Relaxed structures from a DFT study of these cases:
- Mo(CO)6 adsorbed on a full inhibitor layer of methanethiol (bound by MeSH → CH3S* + ½ H2; 6.2 per nm²) on bare TiN(100)
- the reaction [CH3S]* + Mo(CO)6 → [CH3S]Mo(CO)5* + CO at a full inhibitor layer of methanethiol (bound by MeSH → CH3S* + ½ H2; 6.2 per nm²) on bare TiN(100)
- the reaction Mo(CO)6 → Mo(CO)5* + CO* at a full inhibitor layer of methanethiol (bound by MeSH → CH3S* + ½ H2; 6.2 per nm²) on bare TiN(100)
- Mo(CO)6 adsorbed on a full inhibitor layer of methanethiol (bound by MeSH → CH3S* + ½ H2; 6.2 per nm²), less one molecule per cell, on bare TiN(100)
- the reaction Mo(CO)6 → Mo(CO)5* + CO* at a full inhibitor layer of methanethiol (bound by MeSH → CH3S* + ½ H2; 6.2 per nm²), less one molecule per cell, on bare TiN(100)
- the reaction [CH3S]* + Mo(CO)6 → [CH3S]Mo(CO)5* + CO at a full inhibitor layer of methanethiol (bound by MeSH → CH3S* + ½ H2; 6.2 per nm²), less one molecule per cell, on bare TiN(100)

They can include metastable forms and reference structures, such as a clean host or a free molecule. Learned potentials proposed many of the starting structures, and made any amorphous part.

A slab (C15H30MoN80O5S10Ti80), relaxed in r2SCAN+rVV10 with the first 80 atoms held:
221
Lattice="13.3585 0 0 0 13.3585 0 0 0 32.5" pbc="T T F"
N 0 0 6
N 6.679 0 6
Ti 4.676 0.668 6
Ti 11.355 0.668 6
N 2.672 1.336 6
N 9.351 1.336 6
Ti 0.668 2.004 6
Ti 7.347 2.004 6
N 5.343 2.672 6
N 12.023 2.672 6
Ti 3.34 3.34 6
Ti 10.019 3.34 6
N 1.336 4.008 6
N 8.015 4.008 6
Ti 6.011 4.676 6
Ti 12.691 4.676 6
N 4.008 5.343 6
N 10.687 5.343 6
Ti 2.004 6.011 6
Ti 8.683 6.011 6
N 0 6.679 6
N 6.679 6.679 6
Ti 4.676 7.347 6
Ti 11.355 7.347 6
N 2.672 8.015 6
N 9.351 8.015 6
Ti 0.668 8.683 6
Ti 7.347 8.683 6
N 5.343 9.351 6
N 12.023 9.351 6
Ti 3.34 10.019 6
Ti 10.019 10.019 6
N 1.336 10.687 6
N 8.015 10.687 6
Ti 6.011 11.355 6
Ti 12.691 11.355 6
N 4.008 12.023 6
N 10.687 12.023 6
Ti 2.004 12.691 6
Ti 8.683 12.691 6
Ti 0 0 8.112
Ti 6.679 0 8.112
N 4.676 0.668 8.112
N 11.355 0.668 8.112
Ti 2.672 1.336 8.112
Ti 9.351 1.336 8.112
N 0.668 2.004 8.112
N 7.347 2.004 8.112
Ti 5.343 2.672 8.112
Ti 12.023 2.672 8.112
N 3.34 3.34 8.112
N 10.019 3.34 8.112
Ti 1.336 4.008 8.112
Ti 8.015 4.008 8.112
N 6.011 4.676 8.112
N 12.691 4.676 8.112
Ti 4.008 5.343 8.112
Ti 10.687 5.343 8.112
N 2.004 6.011 8.112
N 8.683 6.011 8.112
Ti 0 6.679 8.112
Ti 6.679 6.679 8.112
N 4.676 7.347 8.112
N 11.355 7.347 8.112
Ti 2.672 8.015 8.112
Ti 9.351 8.015 8.112
N 0.668 8.683 8.112
N 7.347 8.683 8.112
Ti 5.343 9.351 8.112
Ti 12.023 9.351 8.112
N 3.34 10.019 8.112
N 10.019 10.019 8.112
Ti 1.336 10.687 8.112
Ti 8.015 10.687 8.112
N 6.011 11.355 8.112
N 12.691 11.355 8.112
Ti 4.008 12.023 8.112
Ti 10.687 12.023 8.112
N 2.004 12.691 8.112
N 8.683 12.691 8.112
N 6.678 0.019 10.243
Ti 11.357 0.626 10.222
Ti 4.631 0.706 10.218
N 9.352 1.337 10.242
Ti 0.692 1.972 10.235
Ti 7.35 2.056 10.206
N 5.344 2.687 10.242
Ti 3.338 3.336 10.238
Ti 10.012 3.371 10.23
Ti 6.004 4.676 10.215
Ti 12.69 4.656 10.245
Ti 1.986 6.01 10.244
Ti 8.69 5.96 10.219
N 6.676 6.697 10.234
Ti 11.365 7.299 10.2
Ti 4.629 7.387 10.23
N 9.357 8.015 10.233
Ti 0.72 8.653 10.229
Ti 7.355 8.738 10.188
N 12.024 9.332 10.244
Ti 3.353 10.025 10.233
Ti 10.002 10.07 10.22
Ti 12.691 11.35 10.208
Ti 6.022 11.359 10.229
Ti 8.702 12.645 10.203
Ti 1.997 12.693 10.248
N 2.666 1.335 10.279
N 12.02 2.653 10.258
N 1.335 3.993 10.271
N 8.008 4.013 10.286
N 10.69 5.331 10.295
N 4 5.358 10.262
N 13.354 6.662 10.258
N 2.674 8.015 10.287
N 5.352 9.368 10.252
N 1.344 10.675 10.269
N 8.016 10.698 10.281
N 4.009 12.038 10.265
N 10.692 12.015 10.281
N 13.354 13.343 10.256
Ti 6.682 0.018 12.205
Ti 9.353 1.339 12.207
Ti 6.679 6.691 12.192
Ti 9.354 8.023 12.193
N 7.398 8.667 12.23
Ti 12.029 9.331 12.211
N 12.698 11.269 12.22
N 4.709 0.727 12.271
N 11.31 0.662 12.317
N 0.635 1.938 12.282
N 7.385 1.981 12.288
Ti 5.344 2.721 12.339
Ti 12.017 2.662 12.293
N 10.008 3.307 12.323
N 3.383 3.355 12.319
N 12.701 4.606 12.31
N 5.997 4.763 12.272
N 1.946 5.994 12.308
N 8.655 6.046 12.291
N 4.722 7.413 12.298
N 11.311 7.361 12.257
N 0.646 8.636 12.309
Ti 5.387 9.402 12.346
N 3.409 10.045 12.271
N 6.017 11.439 12.317
N 1.957 12.67 12.327
N 8.663 12.73 12.255
Ti 1.354 3.932 12.369
Ti 3.973 5.398 12.362
Ti 13.334 6.651 12.393
N 10.042 9.982 12.35
Ti 1.385 10.621 12.38
Ti 3.982 12.094 12.362
Ti 13.334 13.3 12.35
Ti 10.665 5.343 12.467
Ti 7.967 3.993 12.617
Ti 2.668 1.333 12.722
Ti 2.693 8.011 12.694
Ti 8.019 10.698 12.651
Ti 10.702 12.016 12.651
O 11.944 2.715 14.515
S 6.678 9.602 14.543
S 12.5 12.245 14.531
S 3.719 0.002 14.585
S 1.651 2.632 14.611
S 6.224 3.4 14.554
S 3.259 6.362 14.57
S 12.333 6.589 14.634
H 8.175 6.893 14.561
S 2.311 9.684 14.57
S 9.174 11.77 14.607
S 9.274 4.749 14.712
H 7.467 1.372 15.008
H 5.471 7.243 15.026
H 0.975 5.364 15.25
H 10.334 9.735 15.23
H 5.731 11.727 15.209
H 3.741 3.641 15.31
H 1.635 12.374 15.314
C 8.483 6.235 15.377
H 0.222 8.734 15.369
H 5.755 1.243 15.489
C 6.628 1.897 15.473
C 11.392 2.995 15.499
C 4.636 6.874 15.621
C 6.03 10.814 15.722
H 11.175 0.433 15.82
C 2.893 3.176 15.807
C 0.077 5.69 15.764
C 1.101 9.194 15.822
C 9.792 10.518 15.764
C 2.509 12.797 15.806
H 7.602 5.953 15.952
H 9.195 6.77 16.005
C 12.137 13.307 15.954
H 12.919 0.701 16.056
H 12.926 4.824 16.183
H 4.955 6.011 16.208
H 5.157 10.384 16.215
H 4.309 7.676 16.284
H 8.946 10.076 16.289
H 2.209 0.291 16.416
H 3.24 2.31 16.372
H 0.803 10.088 16.371
H 2.977 12.037 16.431
H 6.896 2.159 16.493
H 2.429 3.894 16.484
H 1.568 8.482 16.504
H 6.797 11.05 16.461
H 10.462 10.996 16.477
H 0.362 6.359 16.577
Mo 10.076 3.528 16.899
H 12.102 12.695 16.856
C 9.331 1.64 16.966
O 8.979 0.581 17.244
C 10.851 5.336 17.499
C 8.327 4.08 17.82
O 11.251 6.277 18.012
O 7.308 4.368 18.255
C 11.035 2.853 18.493
O 11.628 2.462 19.398
